First-principles data

ZrSiC2 [P63mc] | HSE03 | theoretical lowest direct bandgap 1.153 eV
Cu2ZnSnS3Se [P1], +3.6% uniaxial strain along [010] | PET-MAD-S 1.6 (machine-learned potential) | strain-induced change in total energy 3.766 meV atom⁻¹ | uniaxial normal stress (compression negative) 1.711 GPa
Si2GeSn [Pmm2], +1% biaxial strain in the (001) plane | DFT (LDA) | first-shell Si bond distance (max.) 2.551 Å | strain along the (001) plane normal -0.874 %
MgCd$_2$Zn$_3$Se$_6$ [#157], +2.4% [1-100] uniaxial strain, lateral dimensions fixed | HSE06@PBE | theoretical lowest direct bandgap 2.077 eV
Sr$_3$HfTiO$_7$ [#107], +2.4% biaxial strain parallel to (001), zero out-of-plane strain | DFT-r2SCAN | strain-induced change in total energy 16.48 meV atom⁻¹ | mean biaxial stress (tension positive) 7.746 GPa
MgSnN$_2$ [#156] | PBEsol+D3(BJ) (remark: without LO-TO splitting) | highest Γ-point phonon frequency 659 1/cm
brookite (TiO$_2$), under uniaxial strain of -1% in the [001] direction | PET-OMAD-S (machine-learned potential) | strain-induced change in total energy 0.637 meV atom⁻¹ | uniaxial normal stress (compression negative) -1.933 GPa
ordered In$_{0.5}$Al$_{0.5}$P$_{0.5}$Sb$_{0.5}$ [#156] | DFT (LDA) | enthalpy of formation -0.21 eV/atom
Ag$_3$Cu$_2$NiSn$_2$ [#38], biaxial ε$_∥$ = -2.25%, (010) plane | DFT-r2SCAN | theoretical bandgap 0.00 eV
ordered SnSe$_{0.5}$Te$_{0.5}$ [#166] | mBJ | theoretical lowest direct bandgap 0.152 eV
Ga4AlBN6 [P3m1] | PET-MAD-S 1.6 (machine-learned potential) | elastic modulus C$_{44}$ 97.51 GPa | ν (Hill average) 0.335 | Vickers hardness predicted by an empirical model 11.60 GPa | longitudinal wave velocity of the polycrystalline aggregate 7.588 km s⁻¹ | transverse sound velocity v$_t$ of the polycrystalline aggregate 3.781 km s⁻¹ | θ$_D$ from elastic constants 580.1 K
CaF2 [Fm-3m], +1% uniaxial strain along [001] | DFT-PBEsol | strain-induced change in total energy 0.420 meV atom⁻¹ | uniaxial normal stress (compression negative) 1.429 GPa
CdI$_2$, two-dimensional structure | DFT-PBE | in-plane ⟨Y$_{2D}$⟩ 20.24 N/m
Zr$_2$TiNiSi$_4$ [#6], -3% [010] uniaxial strain, lateral dimensions fixed | PW91 | N(E) within ~0.2 eV of E$_F$ 0.512 states/eV per atom
Hf$_8$Al$_4$CN$_3$ [#164] | SevenNet-l3i5 (machine-learned potential) | elastic modulus C$_{44}$ 70.42 GPa | ν (Hill average) 0.311 | longitudinal wave velocity of the polycrystalline aggregate 4.742 km s⁻¹ | transverse sound velocity v$_t$ of the polycrystalline aggregate 2.484 km s⁻¹ | θ$_D$ from elastic constants 326.3 K
HfSSe [#10], under uniaxial strain of -1% in the [001] direction | PET-OMat-S+D3(BJ) (machine-learned potential) | strain-induced change in total energy 0.880 meV atom⁻¹ | uniaxial normal stress (compression negative) -1.207 GPa
CsMgF$_3$ [#221] | SCAN | V/N 14.5 Å3/atom
half-Heusler IrMnSb, under uniaxial strain of -2.4% in the [001] direction | revPBE | theoretical bandgap 0.00 eV
ordered CuInSe$_{0.5}$S$_{1.5}$ [#5] | AM05 (remark: doubtful: it includes the strain energy of another functional's geometry) | enthalpy of formation -0.43 eV/atom
Tm2Hf2Mn4Si7 [I4/mmm] | DFT-PBE | unit-cell edge length a 13.26 Å | c 5.175 Å
YGa$_2$ [#191] | DFT-PBEsol | N(E) within ~0.2 eV of E$_F$ 0.413 states/eV per atom | mean Fermi velocity ⟨v$_F$⟩ 6.379 10⁵ m/s | shear modulus (VRH average) 59.11 GPa | Young's modulus (Voigt–Reuss–Hill average) 142.8 GPa | elastic modulus C$_{11}$ 191.2 GPa | elastic modulus C$_{12}$ 55.77 GPa
GaAlSb2 [P3m1] | DFT-PBE | unit-cell edge length a 4.389 Å | c 7.222 Å | ρ$_{calc}$ 4.690 g/cm³ | average nearest-neighbor distance ⟨d$_{NN}$⟩ 2.691 Å
CuAlW$_2$O$_8$ [#15] | PET-OMat-S (machine-learned potential) | shear modulus (VRH average) 75.13 GPa | Young's modulus (Voigt–Reuss–Hill average) 194.1 GPa | ν (Hill average) 0.291 | longitudinal wave velocity of the polycrystalline aggregate 5.861 km s⁻¹ | transverse sound velocity v$_t$ of the polycrystalline aggregate 3.179 km s⁻¹ | θ$_D$ from elastic constants 476.1 K
ordered Ta$_{0.5}$Nb$_{0.5}$VN$_2$ [#25], biaxial ε$_∥$ = +1%, (001) plane | DFT-PBEsol | V/N 9.7 Å3/atom